Simulation summary

* bare monoclinic ZrO2(-111), surface Zr atom (bonded to 6 O, and to N of the adsorbate; 1.3 Å below the adsorbate-free surface's top heavy atom) beside intact adsorbed SiH2(NEt2)2, coverage 0.75 per nm²: PBEsol ΔSCF on r2SCAN+rVV10 geometries (remark: its lab check passed, but had no case like this; its calibration, in a metal, may not carry over; less sure for a transition metal in a compound) core-level Zr 3d5/2 binding energy (from the vacuum level of the adsorbate-free surface, calibrated to one measured line) 186.54 eV
* bare GaAs(110), Zr atom (bonded to 3 N and 5 C, and to As of the surface) of intact adsorbed ZrCp(NMe2)3, coverage 0.74 per nm²: HSE06 ΔSCF on r2SCAN+rVV10 geometries (remark: its lab check passed, but had no case like this; its calibration, in a metal, may not carry over; less sure for a transition metal in a compound) core-level Zr 3d5/2 binding energy (from the vacuum level of the adsorbate-free surface, calibrated to one measured line) 185.77 eV
* amorphous Ta2O5 surface with OH at an areal density of 4.7 nm⁻², Zr atom (in C9H17N2Zr; bonded to 2 N and 5 C, and to O of the surface) of the adsorbed product of the step O-H* + ZrCp(NMe2)3 → O-Zr(C5H5)(NMe2)2* + HNMe2, coverage 0.79 per nm²: HSE06 ΔSCF on r2SCAN+rVV10 geometries (remark: its lab check passed, but had no case like this; one small patch, and a learned potential made the glass; the surface is metastable, as it has a lower form; its calibration, in a metal, may not carry over; the product may have lower forms; less sure for a transition metal in a compound) core-level Zr 3d5/2 binding energy (from the vacuum level of the adsorbate-free surface, calibrated to one measured line) 185.57 eV
* α-cristobalite SiO2(101) slab terminated by 2.4 Me3SiO and 2.4 OH groups per nm² of surface, Zr atom (in a molecule with no bond to the surface; bonded to 3 N and 5 C) of intact adsorbed ZrCp(NMe2)3, coverage 0.61 per nm²: r2SCAN ΔSCF on r2SCAN+rVV10 geometries (remark: its lab check passed, but had no case like this; one of several forms of this termination; its calibration, in a metal, may not carry over; less sure for a transition metal in a compound) core-level Zr 3d5/2 binding energy (from the vacuum level of the adsorbate-free surface, calibrated to one measured line) 184.74 eV
* 2×1-reconstructed Ge(100) slab with both atoms of every dimer singly H-terminated, Zr atom (in C6H18N3Zr; bonded to 3 N, and to Ge of the surface) of the adsorbed product of the step Ge-H* + Zr(NMe2)4 → Ge-Zr(NMe2)3* + HNMe2, coverage 0.78 per nm²: HSE06 ΔSCF on r2SCAN+rVV10 geometries (remark: its lab check passed, but had no case like this; its calibration, in a metal, may not carry over; the product may have lower forms; less sure for a transition metal in a compound) core-level Zr 3d5/2 binding energy (from the vacuum level of the adsorbate-free surface, calibrated to one measured line) 185.02 eV